Computed values

Rb2PdH4(100) slab in P4_2/mnm, t_film = 14.5 Å
functional: r2SCAN+D3(BJ)
E_vac − E_CBM: 1.4 eV

SrO4Cl2 in Ccce, two-dimensional (2D) nanosheet, 2-layer
functional: rev-vdW-DF2
E_vac − E_CBM: 2.4 eV

W4SnS10 in Cm, two-dimensional (2D) nanosheet, 1-layer slab
functional: rev-vdW-DF2
E_vac − E_CBM: 5.6 eV

LiSnAs(10-11) slab in R-3m, t_film = 14.4 Å
functional: DFT-PBEsol
E_vac − E_CBM: 3.3 eV

ZnTe in R-3m, two-dimensional (2D) nanosheet, 2-layer
functional: mTASK
E_vac − E_CBM: 3.4 eV
lab value: ZnTe (F-43m): electron affinity 3.5 eV (300 K)

ordered Cd0.5Hg0.5S0.5Se0.5(100) slab in Pmn2_1, t_film = 10.6 Å
functional: TPSS
E_vac − E_CBM: 4.5 eV

NbWO4(110) slab in I4_1md, t_film = 9.8 Å
functional: HISS
remark: doubtful
E_vac − E_CBM: 4.7 eV

RuPS in P21/c, (001) surface, 10.8 Å film
functional: DFT-r2SCAN
E_vac − E_CBM: 4.9 eV

Pb4SnS5 in I4/m, (100) surface, 4.6 Å film
functional: r2SCAN+rVV10
E_vac − E_CBM: 4.1 eV

SiBiTe3, sheet
functional: r2SCAN+D4
E_vac − E_CBM: 3.8 eV

HgGa4P4Se(11-20) slab in R3m, t_film = 7.8 Å
functional: DFT-PBEsol
E_vac − E_CBM: 4.1 eV

CsLiSnCl6(11-20) slab in P312, t_film = 9.8 Å
functional: DFT-r2SCAN
E_vac − E_CBM: 4.8 eV

CaSnO3(11-20) slab in R-3, t_film = 8.3 Å
functional: DFT-PBEsol
E_vac − E_CBM: 4.2 eV

Ga3PAs2(010) slab in Cmc2_1, t_film = 10.2 Å
functional: DFT-r2SCAN
E_vac − E_CBM: 3.8 eV

WMo2S5Te, two-dimensional (2D) nanosheet
functional: HISS
remark: doubtful
E_vac − E_CBM: 3.6 eV

K2YO6I in Fm-3m, (110) surface, 8.7 Å film
functional: DFT-PBEsol
E_vac − E_CBM: 4.2 eV

NaLiBe2As2 in P-3m1, (11-20) surface, 7.6 Å film
functional: DFT (LDA)
E_vac − E_CBM: 3.4 eV

Pb3Se2Te in P-3m1, (11-20) surface, 6.6 Å film
functional: r2SCAN+rVV10
E_vac − E_CBM: 4.5 eV

orthorhombic CaGeO3 perovskite(001) slab, t_film = 7.9 Å
functional: DFT-r2SCAN
E_vac − E_CBM: 4.3 eV

SnSe, (110) film, about 8 Å thick
functional: AM05
E_vac − E_CBM: 3.8 eV

MgHfPt2Sb2(110) slab in I-42d, t_film = 4.5 Å
functional: DFT-HSE06
E_vac − E_CBM: 3.7 eV

fergusonite LuNbO4(110) slab in C2/c, t_film = 4.7 Å
functional: DFT-PBEsol
E_vac − E_CBM: 2.6 eV

InAt3 in C2/m, two-dimensional (2D) nanosheet, 2-layer
functional: r2SCAN+D3(BJ)
E_vac − E_CBM: 4.5 eV

ordered In0.6Ga0.4As0.6Sb0.4(010) slab in Imm2, t_film = 4.3 Å
functional: DFT-HSE06
E_vac − E_CBM: 3.8 eV